Simulation summary

Q: What does PET-OMat-S (machine-learned potential) give for AuIn3Ag12 (Im-3m)?
A: The transverse elastic wave velocity in the polycrystal is 1.364 km/s and the Debye temperature (elastic) is 172.9 K.

Task: estimate the BEEF-vdW result for ordered TlO3Br0.5Cl0.5 (R3m).
Answer: transverse elastic wave velocity in the polycrystal 1.094 km/s and Debye temperature (elastic) 132.6 K

Task: estimate the SevenNet-0 (machine-learned potential) result for SnPb5O8 (P2/m).
Answer: transverse elastic wave velocity in the polycrystal 1.436 km/s and Debye temperature (elastic) 183.0 K

Task: estimate the PET-MAD-S 1.6 (machine-learned potential) result for ordered Sc2Hf1.5Ti0.5Ir3 (Cm).
Answer: transverse elastic wave velocity in the polycrystal 2.240 km/s and Debye temperature (elastic) 281.6 K